DFT results

YFeBe (space group Pnma) was studied in r²SCAN, where its largest atomic moment equals 2.62 μB, its magnetisation equals 0.00 T, its size of the spin polarisation at Fermi level equals 0.00 % and its lead of parallel spins over the best other order equals -45.4 meV per magnetic atom.
Within a test of r2SCAN+rVV10's magnetic order (no splitting calculated), AuSb$_2$Xe$_2$F$_{12}$ (space group P-1, triclinic) is found to have a mean altermagnetic splitting in HSE06 of 0.000 eV.